TiPtAuAg (I-4m2) | WC (remark: doubtful: it includes the strain energy of another functional's geometry) | formation energy from the elements -0.4 eV/atom
ZnCdMgTe3 (P1) | AM05 (remark: doubtful: it includes the strain energy of another functional's geometry) | formation energy from the elements -0.5 eV/atom
RbHgBiBr5Cl (P1) | GGA-PBEsol | formation energy from the elements -1.0 eV/atom
Al3CuCa3Si2 (P-62m) | OFR2 | formation energy from the elements -0.4 eV/atom
CdIn2O4 (P-42m) | SevenNet-l3i5 (machine-learned potential) | formation energy from the elements -1.2 eV/atom
Sn5Se4Te (I4/mmm) | DFT-LDA (remark: doubtful: it includes the strain energy of another functional's geometry) | formation energy from the elements -0.4 eV/atom
PbCdCu2S2Se2 (C2) | MS-PBEl (remark: doubtful: it includes the strain energy of another functional's geometry) | formation energy from the elements -0.2 eV/atom
AgLi2Cl3 (Immm) | HSE06 hybrid DFT | formation energy from the elements -1.4 eV/atom
Ni3Sc2Ca (P4/mmm) | r2SCAN meta-GGA | formation energy from the elements -0.3 eV/atom
Zn2Sc (Fd-3m) | GGA-PBEsol | formation energy from the elements -0.4 eV/atom
SrBaICl3 (R3m) | revTPSS | formation energy from the elements -2.4 eV/atom
InAl3GaBAs6 (Cm) | HSE06 hybrid DFT | formation energy from the elements -0.3 eV/atom